We ran transition-state theory on r2SCAN+rVV10 on the reaction O-H* + SiCl4 → O-SiCl3* + HCl on amorphous HfO₂ with 6.7×10¹⁴ OH/cm² (supercell area 1.19 nm², p_gas = 10 Pa) (remark: not checked against measurements; one patch of a glass that a learned potential made) and found that its Arrhenius activation energy for desorption of the gaseous product at 250 °C is 0.24 eV, its log10(A_des / s⁻¹) for the gaseous product at 250 °C is 14.9 and its base-10 logarithm of the product desorption rate constant in s⁻¹ at 250 °C is 12.6.

We ran optB88-vdW//r2SCAN+rVV10 on the reaction NiCp2 → C10H9Ni* + H* (by C-H scission; NiCp2 = bis(cyclopentadienyl)nickel) at a full inhibitor layer of aniline (bound by aniline → C6H6N* + ½ H2; 1.9 per nm²), less one molecule per cell, on bare Ru(0001) (1.57 nm² cell) (remark: not checked against measurements; a higher saddle may lie on the way) and found that its transition-state energy referenced to the reactants at infinite separation is -2.62 eV, its activation barrier from the adsorbed state is 0.34 eV and its shift of the transition-state energy by the inhibitor, inhibited less uninhibited surface, each at its best site is 0.61 eV.

We ran transition-state theory on optB88-vdW//r2SCAN+rVV10 on the reaction O-H* + CCTBA → O-Co2(CO)6(C6H10·H)* (CCTBA = dicobalt hexacarbonyl tert-butylacetylene) on methylated amorphous SiO₂ with 2.8 Si-CH₃/nm² and 1.4 OH/nm² (model of SiOCH) (supercell area 1.45 nm², p_gas = 10 Pa) (remark: r2SCAN+rVV10 missed its lab check on sticking probabilities; a lower path may exist; one patch of a glass that a learned potential made; the product can fall back, so it assumes a further step that takes 1 s; the slab may have a lower form; with estimated vibrations) and found that its base-10 logarithm of the per-site net rate in s⁻¹ at 150 °C, assuming no competing reactions is -16.7, its base-10 logarithm of the per-site net rate in s⁻¹ at 250 °C, assuming no competing reactions is -16.6, its base-10 logarithm of the per-site net rate in s⁻¹ at 350 °C, assuming no competing reactions is -16.6 and its base-10 logarithm of the per-site net rate in s⁻¹ at 450 °C, assuming no competing reactions is -16.5.

When the reaction [C6H6N]* + HfCp2Me2 → Me* + [C6H6N]Hf(C5H5)2Me* (HfCp2Me2 = bis(cyclopentadienyl)dimethylhafnium) at a full inhibitor layer of aniline (bound by aniline → C6H6N* + ½ H2; 2.7 per nm²) on bare W(110) (1.48 nm² cell, gas at 10 Pa) is calculated with transition-state theory on rev-vdW-DF2//r2SCAN+rVV10 (remark: not checked against measurements; from a constrained structure, not a true saddle; with estimated vibrations), the lg(k_rev/s⁻¹), T = 250 °C is 9.6.

We ran transition-state theory on optB88-vdW//r2SCAN+rVV10 on MoCl5 adsorbed on a full inhibitor layer of acetone (bound by acetone → C3H5O* + ½ H2; 3.4 per nm²), less one molecule per cell, on bare TiN(100) (1.78 nm² cell, gas at 10 Pa) (remark: not checked against measurements; with estimated vibrations) and found that its log10 θeq of the intact molecule at 400 °C, neglecting reactions is 0.0.

We ran transition-state theory on r2SCAN+rVV10 on the reaction HfCp(NMe2)3 → Hf(C5H5)(NMe2)2* + NMe2* (HfCp(NMe2)3 = (cyclopentadienyl)tris(dimethylamido)hafnium) at a full inhibitor layer of thiophene (bound by thiophene → C4H3S* + ½ H2; 4.7 per nm²) on clean Cu(111) (supercell area 1.48 nm², p_gas = 10 Pa) (remark: not checked against measurements; from a constrained structure, not a true saddle; the final products' energy is unknown; the inhibitors move aside, over an unknown barrier; with estimated vibrations) and found that its base-10 logarithm of the per-site net rate in s⁻¹ at 150 °C, assuming no competing reactions is -42.8, its base-10 logarithm of the per-site net rate in s⁻¹ at 250 °C, assuming no competing reactions is -35.6 and its base-10 logarithm of the per-site net rate in s⁻¹ at 350 °C, assuming no competing reactions is -30.8.